Computed values

Formula & Space group & Case & Method & Remark & Result \\
\hline
zirconium trialuminide & I4/mmm, No. 139 & aluminum vacancy (VAl), site of multiplicity 4 and symmetry mmm., D023 structure & RPBE + dilute-defect thermodynamics & the same calculation in r2SCAN missed its lab check on diffusion in compounds & effective formation energy at 300 °C in the stoichiometric crystal 1.52 eV; Arrhenius formation energy at 300 °C in Al-rich material (0.2 at.% excess Al) 1.98 eV; Arrhenius formation energy at 300 °C in Zr-rich material (0.2 at.% excess Zr) 1.16 eV \\
AgAuTe$_4$ & P2/c, No. 13 & r2SCAN structure, axes b < a < c & r²SCAN + spin-orbit coupling + Boltzmann transport with a constant relaxation time & the same calculation in r2SCAN missed its lab check on Hall coefficients for a constant mean free path; without dispersion, so weakly bound layers or chains may lie too far apart; its Fermi surface is small, so slight doping could change this greatly; it has a gap, or nearly one, in some functional, so may be no metal; so anisotropic that a polycrystal's value can lie far from the mean & ordinary Hall coefficient R$_0$ in the weak-field limit at 295 K, averaged over directions (negative for electron-like carriers) -39.5 ×10⁻¹⁰ m³/C \\
amorphous In-Ga-Zn oxide (In:Ga:Zn = 2:2:1) & - & defect-free, quenched sample 2 & HSE06 ΔSCF on r²SCAN geometries & such values missed their lab check; a learned potential made the glass & shift in the average binding-energy separation (O 1s minus In 3d) with respect to crystalline In$_2$O$_3$ 0.09 eV; Δ[E$_B$(O 1s) − E$_B$(Ga 2p)] (mean binding energies, relative to crystalline β-Ga$_2$O$_3$) -0.29 eV; shift in the average binding-energy separation (O 1s minus Zn 2p) with respect to crystalline ZnO -0.17 eV \\
O vacancy with one H inside, in amorphous GaZnO (cation ratio Ga:Zn = 1:5) & - & mean over sites, Fermi level at the conduction band minimum, against ½O2 and ½H2 & HSE06 (relaxed in HSE06) & a learned potential made the glass; not checked against measurements & energy of formation for charge state +1 3.20 eV \\
the reaction WO(N(CH3)2)* → W(N(CH3)2)* + O* on W(110) & - & - & rev-vdW-DF2 & - & W-O separation at the saddle point for the dissociating bond 2.53 Å; magnitude of the imaginary vibrational wavenumber at the saddle point, slab kept rigid 253 cm^-1; net adsorbate charge at the transition state from Bader analysis -1.26 e; ZPE correction to E$_a$,fwd -0.03 eV \\
initially clean Si(111)-(2×2) adatom–rest-atom surface after adsorption of 1.3 H atoms per nm² & - & reaction H(g) → H(surface), 1.53 nm² cell & RPBE//r²SCAN+rVV10 & r2SCAN+rVV10 missed its lab check on metals & integral reaction energy at this coverage, averaged from zero coverage -3.02 eV \\
polar Pca2₁ ZrO$_2$ containing Tm on 18.8% of cation sites together with compensating O-site vacancies on 4.69% of O sites & - & stress-free, one quasi-random Zr26Tm6O61 cell, single domain, axis 1 the long one and 3 along the polarization as counted from fluorite & DFT (LDA) & not checked against measurements; the polar phase is strongly distorted & elastic stiffness coefficient c11 (Voigt notation) 340 GPa; elastic stiffness coefficient c22 (Voigt notation) 405 GPa; elastic stiffness coefficient c33 (Voigt notation) 380 GPa; elastic stiffness coefficient c23 (Voigt notation) 140 GPa; elastic stiffness coefficient c13 (Voigt notation) 109 GPa; elastic stiffness coefficient c12 (Voigt notation) 140 GPa \\
aqueous conversion of [NbOF2(OH)2(H2O)]⁻ (distorted octahedral, singlet) to [NbOF2(OH)2]⁻ (square pyramidal, singlet) & - & balanced by liquid water & r²SCAN-D4/SMD//B3LYP-D4 with no outer waters & not checked against measurements & ΔG° at 25 °C 2.3 kJ mol⁻¹ \\